{"compound": "ullmannite-type IrSbSe", "space_group": "P213", "method": "r2SCAN", "principal component of the electric field gradient at the iridium site [×10²¹ V/m²]": -5.83, "asymmetry parameter of the electric field gradient at Ir": 0.00, "unsigned quadrupole coupling constant (QCC) of Ir [MHz]": 115, "highest NQR transition frequency for Ir [MHz]": 57.5}
{"compound": "orthorhombic Sr3Ca2Au", "space_group": "Immm, #71", "method": "r2SCAN", "principal component of the electric field gradient at the gold site [×10²¹ V/m²]": 5.16, "asymmetry parameter of the electric field gradient at Au": 0.45}